PBEsol run on Mg-La-Al compound MgLa3Al, film with its surfaces parallel to the (001) planes, film thickness ca. 11 Å, Miller indices {110} in the underlying tetragonal lattice, Lu substitution at the outermost La positions finished: mean distance to the nearest neighbour = 3.168 Å, height between the outermost atoms = 8.971 Å, distance from a replaced site to the nearest atom of the rest of the film = 3.085 Å
PBEsol run on Co-Pd-Ni compound Co2Pd2Ni5 (C2/m), (1 0 0) facet, 5.1 Å thin film finished: mean distance to the nearest neighbour = 2.379 Å, distance between the film's outermost nuclei = 4.421 Å, shortest distance between two atoms = 2.326 Å
PBEsol run on PrTlTe2 (R-3m), (11-20) surface, 4.5 Å film finished: mean distance to the nearest neighbour = 3.058 Å, distance between the film's outermost nuclei = 2.261 Å, shortest distance between two atoms = 3.001 Å
r²SCAN run on Sr2N2F (C2/c), (010) surface, 8.4 Å film finished: mean distance to the nearest neighbour = 2.001 Å, distance between the film's outermost nuclei = 7.030 Å, shortest distance between two atoms = 1.256 Å
r²SCAN run on calcium lead telluride (Ca4PbTe5) (I4/mmm), (1 0 0) facet, 6.7 Å thin film finished: mean distance to the nearest neighbour = 3.140 Å, distance between the film's outermost nuclei = 4.813 Å, shortest distance between two atoms = 3.068 Å
PBEsol run on CoPt5 (P4/mmm), (101) surface, 10.6 Å film finished: mean distance to the nearest neighbour = 2.598 Å, distance between the film's outermost nuclei = 9.500 Å, shortest distance between two atoms = 2.508 Å
r²SCAN run on Ir-Zn-Al compound Ir2ZnAl (Fm-3m), (1 1 0) facet, 10.6 Å thin film finished: mean distance to the nearest neighbour = 2.561 Å, distance between the film's outermost nuclei = 8.871 Å, shortest distance between two atoms = 2.517 Å
HSE06 run on barium calcium cadmium arsenide (BaCaCdAs2) (Cmc21), (1 1 0) facet, 8.6 Å thin film finished: mean distance to the nearest neighbour = 2.813 Å, distance between the film's outermost nuclei = 7.698 Å, shortest distance between two atoms = 2.603 Å
r²SCAN run on anti-rutile Ti2N, (1 0 1) facet, 7.7 Å thin film finished: mean distance to the nearest neighbour = 2.026 Å, distance between the film's outermost nuclei = 6.139 Å, shortest distance between two atoms = 1.996 Å
r²SCAN run on magnesium cadmium mercury telluride (MgCdHg3Te5) (Imm2), (0 1 0) facet, 9.2 Å thin film finished: mean distance to the nearest neighbour = 2.780 Å, distance between the film's outermost nuclei = 7.503 Å, shortest distance between two atoms = 2.748 Å
r²SCAN run on Ti-Pt-Cu-Al compound TiPt2CuAl2 (P2/m), (1 1 0) facet, 11.3 Å thin film finished: mean distance to the nearest neighbour = 2.485 Å, distance between the film's outermost nuclei = 10.29 Å, shortest distance between two atoms = 2.383 Å
r²SCAN run on Au-Cu-Sn compound AuCu2Sn3 (R-3), (11-20) facet, 7.3 Å thin film finished: mean distance to the nearest neighbour = 2.586 Å, distance between the film's outermost nuclei = 5.743 Å, shortest distance between two atoms = 2.505 Å
HSE06+D3 run on In2TeSe (P-3m1), 2D sheet, 1L nanosheet finished: mean distance to the nearest neighbour = 2.739 Å, height between the outermost atoms = 5.406 Å, lattice constant a = 4.173 Å
r²SCAN run on Ba-Rh-Sn compound BaRh4Sn6 (I-42m), (0 0 1) facet, 14.4 Å thin film finished: mean distance to the nearest neighbour = 2.673 Å, distance between the film's outermost nuclei = 13.72 Å, shortest distance between two atoms = 2.555 Å
PBEsol run on Gd2B3C2 (Cmmm), (0 1 0) facet, 13.6 Å thin film finished: mean distance to the nearest neighbour = 1.760 Å, distance between the film's outermost nuclei = 12.53 Å, shortest distance between two atoms = 1.419 Å
r2SCAN+D3(BJ) run on tin zinc selenide (SnZnSe2) (P63mc), 2D sheet, 1L nanosheet finished: mean distance to the nearest neighbour = 2.546 Å, height between the outermost atoms = 4.873 Å, lattice constant a = 3.981 Å
HSE06 run on Cd3Hg2S4Se (I-4m2), (1 0 0) facet, 4.2 Å thin film finished: mean distance to the nearest neighbour = 2.474 Å, distance between the film's outermost nuclei = 3.055 Å, shortest distance between two atoms = 2.454 Å
PBEsol run on calcium phosphide (CaP3), film with its surfaces parallel to the (110) planes, roughly 11 Å in thickness, outermost P sites occupied by Sb finished: mean distance to the nearest neighbour = 2.411 Å, height between the outermost atoms = 10.39 Å, distance from a replaced site to the nearest atom of the rest of the film = 2.514 Å
r2SCAN+D3(BJ) run on TiSnSSe3 (Cm), 2D sheet, 1L nanosheet finished: mean distance to the nearest neighbour = 2.552 Å, height between the outermost atoms = 3.138 Å, lattice constant a = 3.630 Å, lattice constant b = 12.91 Å
HSE06 run on Al5As2Sb3 (Cm), (0 1 0) facet, 4.2 Å thin film finished: mean distance to the nearest neighbour = 2.486 Å, distance between the film's outermost nuclei = 3.045 Å, shortest distance between two atoms = 2.389 Å
r²SCAN run on SrAuP (P63/mmc), (11-20) surface, 4.3 Å film finished: mean distance to the nearest neighbour = 2.604 Å, distance between the film's outermost nuclei = 2.177 Å, shortest distance between two atoms = 2.390 Å
HSE06 run on Ag2SnSSe2 (Cmc21), (010) surface, 7.2 Å film finished: mean distance to the nearest neighbour = 2.516 Å, distance between the film's outermost nuclei = 5.231 Å, shortest distance between two atoms = 2.470 Å
HSE06 run on cesium rubidium lanthanum fluoride (CsRb2LaF6) (C2/m), (0 1 0) facet, 14.0 Å thin film finished: mean distance to the nearest neighbour = 2.463 Å, distance between the film's outermost nuclei = 12.73 Å, shortest distance between two atoms = 2.245 Å
r²SCAN run on hafnium zirconium titanium nitride (Hf2ZrTiN4) (P3m1), (11-20) facet, 4.6 Å thin film finished: mean distance to the nearest neighbour = 2.054 Å, distance between the film's outermost nuclei = 3.039 Å, shortest distance between two atoms = 1.925 Å